Computed values

Crystal  System  Method  Remark  Result
isolated Li⁰–Pd⁰ atom pair  lowest electronic state found, relative to the separate atoms  scalar-relativistic CCSD(T)  not checked against measurements  E<sub>int</sub> at R = 1.4 Å 2.628 eV; E<sub>int</sub> at R = 1.5 Å 1.199 eV; E<sub>int</sub> at R = 1.6 Å 0.223 eV; E<sub>int</sub> at R = 1.8 Å -0.913 eV
isolated Rh⁰–Bi⁰ atom pair  lowest electronic state found, relative to the separate atoms  scalar-relativistic PBE0  not checked against measurements; lacks spin-orbit coupling, which matters here  E<sub>int</sub> at R = 1.2 Å 134.6 eV; E<sub>int</sub> at R = 1.3 Å 87.37 eV; E<sub>int</sub> at R = 1.4 Å 56.39 eV; E<sub>int</sub> at R = 1.5 Å 35.77 eV; E<sub>int</sub> at R = 1.6 Å 21.98 eV; E<sub>int</sub> at R = 1.8 Å 7.013 eV
an isolated pair of neutral Ne and Ta atoms  lowest electronic state found, relative to the separate atoms  scalar-relativistic Hartree-Fock  not checked against measurements; lacks spin-orbit coupling, which matters here  E<sub>int</sub> at R = 1.4 Å 14.75 eV; E<sub>int</sub> at R = 1.5 Å 9.714 eV; E<sub>int</sub> at R = 1.6 Å 6.492 eV; E<sub>int</sub> at R = 1.8 Å 2.910 eV; E<sub>int</sub> at R = 2 Å 1.428 eV; E<sub>int</sub> at R = 2.2 Å 0.826 eV
isolated Ar⁰–La⁰ atom pair  lowest electronic state found, relative to the separate atoms  scalar-relativistic ωB97M-V  not checked against measurements  E<sub>int</sub> at R = 0.25 Å 10374.5 eV; E<sub>int</sub> at R = 0.3 Å 6737.5 eV; E<sub>int</sub> at R = 0.35 Å 4538.8 eV; E<sub>int</sub> at R = 0.4 Å 3191.2 eV; E<sub>int</sub> at R = 0.45 Å 2325.7 eV; E<sub>int</sub> at R = 0.5 Å 1735.3 eV
Si + Si system (two neutral atoms in free space)  lowest electronic state found, relative to the separate atoms  scalar-relativistic r²SCAN  not checked against measurements  E<sub>int</sub> at R = 0.4 Å 956.9 eV; E<sub>int</sub> at R = 0.45 Å 741.6 eV; E<sub>int</sub> at R = 0.5 Å 551.9 eV; E<sub>int</sub> at R = 0.6 Å 310.0 eV; E<sub>int</sub> at R = 0.7 Å 184.2 eV; E<sub>int</sub> at R = 0.8 Å 115.7 eV
isolated K⁰–Ti⁰ atom pair  lowest electronic state found, relative to the separate atoms  scalar-relativistic MP2  not checked against measurements  E<sub>int</sub> at R = 0.7 Å 324.8 eV; E<sub>int</sub> at R = 0.8 Å 195.6 eV; E<sub>int</sub> at R = 0.9 Å 122.8 eV; E<sub>int</sub> at R = 1 Å 83.12 eV; E<sub>int</sub> at R = 1.1 Å 57.41 eV; E<sub>int</sub> at R = 1.2 Å 39.23 eV
an isolated pair of neutral Sc and W atoms  lowest electronic state found, relative to the separate atoms  scalar-relativistic ωB97M-V  not checked against measurements  E<sub>int</sub> at R = 0.3 Å 8779.3 eV; E<sub>int</sub> at R = 0.35 Å 5858.1 eV; E<sub>int</sub> at R = 0.4 Å 4010.2 eV; E<sub>int</sub> at R = 0.45 Å 2800.4 eV; E<sub>int</sub> at R = 0.5 Å 2005.4 eV; E<sub>int</sub> at R = 0.6 Å 1099.6 eV
Li + Li system (two neutral atoms in free space)  lowest electronic state found, relative to the separate atoms  scalar-relativistic MP2  not checked against measurements  E<sub>int</sub> at R = 0.6 Å 29.26 eV; E<sub>int</sub> at R = 1.4 Å 2.510 eV; E<sub>int</sub> at R = 1.5 Å 1.894 eV; E<sub>int</sub> at R = 1.6 Å 1.357 eV; E<sub>int</sub> at R = 1.8 Å 0.502 eV; E<sub>int</sub> at R = 2 Å -0.085 eV
isolated Al⁰–Pt⁰ atom pair  lowest electronic state found, relative to the separate atoms  scalar-relativistic CCSD(T)  not checked against measurements  E<sub>int</sub> at R = 0.6 Å 815.5 eV; E<sub>int</sub> at R = 0.7 Å 481.9 eV; E<sub>int</sub> at R = 0.8 Å 296.8 eV
isolated Ne⁰–Ba⁰ atom pair  lowest electronic state found, relative to the separate atoms  scalar-relativistic PBE0  not checked against measurements  E<sub>int</sub> at R = 0.2 Å 9813.8 eV; E<sub>int</sub> at R = 0.25 Å 6043.0 eV; E<sub>int</sub> at R = 0.3 Å 4012.1 eV; E<sub>int</sub> at R = 0.4 Å 1978.6 eV; E<sub>int</sub> at R = 0.45 Å 1428.7 eV; E<sub>int</sub> at R = 0.5 Å 1056.7 eV
isolated Mg⁰–Ru⁰ atom pair  lowest electronic state found, relative to the separate atoms  scalar-relativistic MP2  not checked against measurements  E<sub>int</sub> at R = 1.3 Å 23.71 eV; E<sub>int</sub> at R = 1.4 Å 15.60 eV; E<sub>int</sub> at R = 1.5 Å 9.901 eV; E<sub>int</sub> at R = 1.6 Å 6.204 eV; E<sub>int</sub> at R = 1.8 Å 1.975 eV; E<sub>int</sub> at R = 2.2 Å -0.429 eV
isolated Co⁰–Tl⁰ atom pair  lowest electronic state found, relative to the separate atoms  scalar-relativistic ωB97M-V  not checked against measurements  E<sub>int</sub> at R = 0.35 Å 7770.6 eV; E<sub>int</sub> at R = 0.4 Å 5297.6 eV; E<sub>int</sub> at R = 0.45 Å 3740.5 eV; E<sub>int</sub> at R = 0.5 Å 2702.4 eV; E<sub>int</sub> at R = 0.6 Å 1441.2 eV; E<sub>int</sub> at R = 0.7 Å 798.7 eV
an isolated pair of neutral Ga and Xe atoms  lowest electronic state found, relative to the separate atoms  scalar-relativistic CCSD(T)  not checked against measurements  E<sub>int</sub> at R = 1.3 Å 57.77 eV; E<sub>int</sub> at R = 1.4 Å 40.35 eV; E<sub>int</sub> at R = 1.5 Å 28.41 eV; E<sub>int</sub> at R = 1.6 Å 20.11 eV; E<sub>int</sub> at R = 1.8 Å 10.24 eV; E<sub>int</sub> at R = 2 Å 5.313 eV
isolated Mn⁰–Tc⁰ atom pair  lowest electronic state found, relative to the separate atoms  scalar-relativistic r²SCAN  not checked against measurements; r2SCAN's free Tc atom has a configuration that isn't the lowest in CCSD(T)  E<sub>int</sub> at R = 0.9 Å 166.7 eV; E<sub>int</sub> at R = 1 Å 97.10 eV; E<sub>int</sub> at R = 1.1 Å 56.30 eV; E<sub>int</sub> at R = 1.2 Å 31.65 eV; E<sub>int</sub> at R = 1.3 Å 16.82 eV; E<sub>int</sub> at R = 1.4 Å 8.205 eV
isolated Zn⁰–Ag⁰ atom pair  lowest electronic state found, relative to the separate atoms  scalar-relativistic LDA  not checked against measurements  E<sub>int</sub> at R = 0.3 Å 8797.5 eV; E<sub>int</sub> at R = 0.35 Å 5893.5 eV; E<sub>int</sub> at R = 0.4 Å 4098.2 eV; E<sub>int</sub> at R = 0.45 Å 2956.9 eV; E<sub>int</sub> at R = 0.5 Å 2124.5 eV; E<sub>int</sub> at R = 0.6 Å 1114.5 eV
isolated C⁰–Os⁰ atom pair  lowest electronic state found, relative to the separate atoms  scalar-relativistic ωB97M-V  not checked against measurements; lacks spin-orbit coupling, which matters here  E<sub>int</sub> at R = 0.8 Å 123.1 eV; E<sub>int</sub> at R = 0.9 Å 68.08 eV; E<sub>int</sub> at R = 1 Å 36.39 eV; E<sub>int</sub> at R = 1.1 Å 17.91 eV; E<sub>int</sub> at R = 1.2 Å 6.797 eV; E<sub>int</sub> at R = 1.3 Å 0.244 eV
In + In system (two neutral atoms in free space)  lowest electronic state found, relative to the separate atoms  scalar-relativistic Hartree-Fock  not checked against measurements  E<sub>int</sub> at R = 0.35 Å 9079.3 eV; E<sub>int</sub> at R = 0.4 Å 6292.5 eV; E<sub>int</sub> at R = 0.45 Å 4569.5 eV; E<sub>int</sub> at R = 0.5 Å 3412.5 eV; E<sub>int</sub> at R = 0.6 Å 1949.6 eV; E<sub>int</sub> at R = 0.7 Å 1127.7 eV
isolated Al⁰–La⁰ atom pair  lowest electronic state found, relative to the separate atoms  scalar-relativistic Hartree-Fock  not checked against measurements  E<sub>int</sub> at R = 0.6 Å 791.1 eV; E<sub>int</sub> at R = 0.7 Å 479.2 eV; E<sub>int</sub> at R = 0.8 Å 301.3 eV; E<sub>int</sub> at R = 0.9 Å 200.7 eV; E<sub>int</sub> at R = 1 Å 140.5 eV; E<sub>int</sub> at R = 1.1 Å 101.0 eV
isolated Se⁰–Nb⁰ atom pair  lowest electronic state found, relative to the separate atoms  scalar-relativistic r²SCAN  not checked against measurements  E<sub>int</sub> at R = 0.3 Å 8803.4 eV; E<sub>int</sub> at R = 0.35 Å 5904.9 eV; E<sub>int</sub> at R = 0.4 Å 4094.6 eV; E<sub>int</sub> at R = 0.45 Å 2961.6 eV; E<sub>int</sub> at R = 0.5 Å 2174.1 eV; E<sub>int</sub> at R = 0.6 Å 1150.7 eV
isolated Ne⁰–Ca⁰ atom pair  lowest electronic state found, relative to the separate atoms  scalar-relativistic PBE0  not checked against measurements  E<sub>int</sub> at R = 0.125 Å 10090.3 eV; E<sub>int</sub> at R = 0.15 Å 7393.3 eV; E<sub>int</sub> at R = 0.2 Å 4291.5 eV; E<sub>int</sub> at R = 0.25 Å 2687.2 eV; E<sub>int</sub> at R = 0.3 Å 1798.1 eV; E<sub>int</sub> at R = 0.35 Å 1275.2 eV
isolated Li⁰–N⁰ atom pair  lowest electronic state found, relative to the separate atoms  scalar-relativistic ωB97M-V  not checked against measurements  E<sub>int</sub> at R = 1.2 Å 1.860 eV; E<sub>int</sub> at R = 1.3 Å 0.289 eV; E<sub>int</sub> at R = 1.4 Å -0.668 eV; E<sub>int</sub> at R = 1.5 Å -1.212 eV
an isolated pair of neutral K and I atoms  lowest electronic state found, relative to the separate atoms  scalar-relativistic MP2  not checked against measurements  E<sub>int</sub> at R = 2.6 Å -2.925 eV
isolated Al⁰–Ba⁰ atom pair  lowest electronic state found, relative to the separate atoms  scalar-relativistic CCSD(T)  not checked against measurements; less sure, as one determinant describes the pair poorly  E<sub>int</sub> at R = 0.45 Å 1785.5 eV
isolated Si⁰–Pt⁰ atom pair  lowest electronic state found, relative to the separate atoms  scalar-relativistic r²SCAN  not checked against measurements  E<sub>int</sub> at R = 0.6 Å 863.6 eV; E<sub>int</sub> at R = 0.7 Å 510.3 eV; E<sub>int</sub> at R = 0.8 Å 312.9 eV
an isolated pair of neutral O and Kr atoms  lowest electronic state found, relative to the separate atoms  scalar-relativistic ωB97M-V  not checked against measurements  E<sub>int</sub> at R = 2.8 Å 0.020 eV
isolated Mo⁰–Ta⁰ atom pair  lowest electronic state found, relative to the separate atoms  scalar-relativistic LDA  not checked against measurements  E<sub>int</sub> at R = 0.35 Å 10238.5 eV; E<sub>int</sub> at R = 0.4 Å 7009.1 eV; E<sub>int</sub> at R = 0.45 Å 4904.3 eV; E<sub>int</sub> at R = 0.5 Å 3446.1 eV; E<sub>int</sub> at R = 0.6 Å 1808.8 eV; E<sub>int</sub> at R = 0.7 Å 1024.0 eV
Cl + Cl system (two neutral atoms in free space)  lowest electronic state found, relative to the separate atoms  scalar-relativistic ωB97M-V  not checked against measurements  E<sub>int</sub> at R = 1.6 Å 0.515 eV; E<sub>int</sub> at R = 1.8 Å -2.094 eV; E<sub>int</sub> at R = 2 Å -2.612 eV
an isolated pair of neutral Ni and Ba atoms  lowest electronic state found, relative to the separate atoms  scalar-relativistic MP2  not checked against measurements  E<sub>int</sub> at R = 1 Å 148.7 eV; E<sub>int</sub> at R = 1.1 Å 89.80 eV; E<sub>int</sub> at R = 1.2 Å 54.55 eV; E<sub>int</sub> at R = 1.3 Å 32.71 eV; E<sub>int</sub> at R = 1.4 Å 18.81 eV
isolated C⁰–Ag⁰ atom pair  lowest electronic state found, relative to the separate atoms  scalar-relativistic CCSD(T)  not checked against measurements  E<sub>int</sub> at R = 0.15 Å 9285.9 eV; E<sub>int</sub> at R = 0.2 Å 5471.1 eV; E<sub>int</sub> at R = 0.25 Å 3438.4 eV; E<sub>int</sub> at R = 0.3 Å 2249.1 eV; E<sub>int</sub> at R = 0.35 Å 1531.9 eV; E<sub>int</sub> at R = 0.4 Å 1085.3 eV
isolated Sc⁰–Sr⁰ atom pair  lowest electronic state found, relative to the separate atoms  scalar-relativistic LDA  not checked against measurements  E<sub>int</sub> at R = 2 Å 2.295 eV; E<sub>int</sub> at R = 2.2 Å 0.822 eV; E<sub>int</sub> at R = 2.4 Å 0.141 eV; E<sub>int</sub> at R = 2.6 Å -0.159 eV; E<sub>int</sub> at R = 2.8 Å -0.497 eV; E<sub>int</sub> at R = 3 Å -0.635 eV
isolated N⁰–Sc⁰ atom pair  lowest electronic state found, relative to the separate atoms  scalar-relativistic ωB97M-V  not checked against measurements  E<sub>int</sub> at R = 0.1 Å 10775.9 eV; E<sub>int</sub> at R = 0.125 Å 7561.4 eV; E<sub>int</sub> at R = 0.15 Å 5571.3 eV; E<sub>int</sub> at R = 0.2 Å 3275.6 eV; E<sub>int</sub> at R = 0.25 Å 2053.3 eV; E<sub>int</sub> at R = 0.3 Å 1357.8 eV
isolated Sr⁰–Nb⁰ atom pair  lowest electronic state found, relative to the separate atoms  scalar-relativistic ωB97M-V  not checked against measurements  E<sub>int</sub> at R = 0.7 Å 771.0 eV; E<sub>int</sub> at R = 0.8 Å 486.3 eV; E<sub>int</sub> at R = 0.9 Å 312.4 eV; E<sub>int</sub> at R = 1 Å 202.6 eV; E<sub>int</sub> at R = 1.1 Å 132.5 eV; E<sub>int</sub> at R = 1.2 Å 86.99 eV